Calculated properties

* cubic TaFeNiAl [F-43m]: PET-OMat-S (machine-learned potential) (remark: without LO-TO splitting) maximum zone-center phonon frequency (no LO-TO splitting) 307 cm-1